Simulation summary

We ran HSE06+D3(BJ)-ATM on a neutral In vacancy defect (next to 1 As and 3 Sb) in In5P2AsSb2 (Cm) (30-atom supercell) and found that its calculated gap between filled and empty levels is 0.000 eV.
We ran DFT-LDA on an As-for-P substitution (3-fold site) in Au2P3 (C2/m) (doped with 16.7% arsenic) and found that its calculated gap between filled and empty levels is 0.000 eV.
We ran DFT (PBE) on a neutral Se vacancy defect (site 5 of 6) in Hf3ZrSe6Te2 (Pm) (24-atom supercell) (remark: doubtful: the moment doesn't fit the electron count, so bands are partly filled on this k-mesh) and found that its calculated gap between filled and empty levels is 0.000 eV.
When a neutral Sb-on-Se antisite (next to 3 Sb) in BiSb3Se3Te3 (Cm) (30-atom cell) is calculated with PBE0 (remark: doubtful: the step to a band edge, which was taken from another method's bands, may not hold here), the calculated gap between filled and empty levels is 0.000 eV.
We ran r2SCAN+rVV10 on a Cu-for-Zn substitution in ZnSb2O4 (zinc antimonite) (P42/mbc) (substitution level 1/4) and found that its calculated gap between filled and empty levels is 1.260 eV.
When neutral interstitial Si in Zn2GeSiN4 (Pc) (32-atom supercell) is calculated with HSE06@PBE, the calculated gap between filled and empty levels is 1.623 eV.
We ran PBE0 on Sb substituting for Pb in PbTiO3 (P-1) (1 in 8) and found that its calculated gap between filled and empty levels is 0.000 eV.
We ran DFT (PBEsol) on a neutral Te vacancy defect (next to 6 Sb) in GeSb2SeTe3 (R3m) (-1.5% biaxial strain in the (0001) plane of the ordered structure, 28-atom supercell) and found that its calculated gap between filled and empty levels is 0.034 eV.
We ran PBE0 on a Sb-for-Se substitution in Ga2SeS (P-6m2) (substitution level 1/8) and found that its calculated gap between filled and empty levels is 0.000 eV.
When a N-for-O substitution (site 1 of 3) in GeSi2O6 (C2) (doped with 2.78% nitrogen) is calculated with HSE06@PBE, the calculated gap between filled and empty levels is 3.108 eV, the net spin moment of the cell is 1 μB and the largest spin moment on one atom is 0.297 μB.
When a Ge-for-Ga substitution in GaAlBi2 (P-4m2) (substitution level 1/8) is calculated with optB88-vdW, the calculated gap between filled and empty levels is 0.000 eV.
We ran DFT (PBEsol) on a neutral Sb vacancy defect (next to 2 Cd, 6 Na and 1 Sr) in Na2SrCdSb2 (Pmc21) (24-atom supercell) and found that its calculated gap between filled and empty levels is 0.000 eV.
We ran HSE06 hybrid DFT on Si substituting for C in a sheet of C (1 in 32) and found that its calculated gap between filled and empty levels is 0.166 eV.
When TaNbP4 (Cm) is calculated with AM05, the calculated gap between filled and empty levels is 0.000 eV.
We ran PBE+D3(BJ) on a vanadium-for-Hf substitution (next to 3 S and 3 Se) in Hf2ZrS5Se (P3m1) (doped with 12.5% vanadium) and found that its calculated gap between filled and empty levels is 0.000 eV.
When YSc6AlN8 (C2/m) is calculated with DFT (PBEsol), the calculated gap between filled and empty levels is 0.122 eV.
When a Sb-for-P substitution (site 2 of 2) in Al5GaNP2As3 (Cm) (substitution level 1/6) is calculated with DFT-LDA, the calculated gap between filled and empty levels is 0.000 eV.
We ran SCAN on a C-for-As substitution (site 2 of 5) in In3Ga3PAs5 (P3m1) (doped with 6.67% carbon) and found that its calculated gap between filled and empty levels is 0.000 eV.
We ran PBE+D3(BJ) on a Sn-for-Sb substitution (site 3 of 3) in BiSb3Se2Te4 (Cm) (substitution level 1/9) and found that its calculated gap between filled and empty levels is 0.000 eV.
We ran HSE06 hybrid DFT on a S-for-Cl substitution in Cs2ReCl6 (cesium hexachlororhenate) (Fm-3m) (substitution level 1/24) and found that its calculated gap between filled and empty levels is 1.210 eV, its net spin moment of the cell is 11 μB and its largest spin moment on one atom is 2.599 μB.
We ran r2SCAN+rVV10 on Br substituting for Te in Mo2SSe2Te (P3m1) (under +1.5% of biaxial strain in the (0001) plane, 1 in 4) and found that its calculated gap between filled and empty levels is 0.000 eV.
We ran PBE+D3(BJ) on As substituting for Se in Hf2ZrS4Se2 (C2/m) (25% As) and found that its calculated gap between filled and empty levels is 0.000 eV.
When a neutral N interstitial in CuAu-ordered AlGaN2 (P-4m2) (32-atom cell) is calculated with HSE06@PBE, the calculated gap between filled and empty levels is 2.386 eV, the net spin moment of the cell is 1 μB and the largest spin moment on one atom is 0.236 μB.
We ran DFT-LDA on a Br-for-Te substitution (next to 6 Bi) in a sheet of GeBi2Te4 (with 25% bromine and +3% equibiaxial strain in the sheet plane) and found that its calculated gap between filled and empty levels is 0.000 eV.